* SrLa2AlC [P4/mmm]: MACE-MPA-0 (machine-learned potential) volume per atom 27.8 A^3/atom
* InGa2As3 [C222_1]: AM05 (remark: doubtful: it includes the strain energy of another functional's geometry) E_form -0.29 eV atom⁻¹
* AgLaYAl [F-43m], at the lattice parameters of MgLaYAl: rev-vdW-DF2 average DOS within approximately ±0.2 eV of the Fermi level 1.002 states/eV per atom, mean Fermi velocity ⟨v_F⟩ 2.059 10⁵ m/s
* YAgSe2 [C2]: r2SCANh calculated direct gap E_g,dir 2.962 eV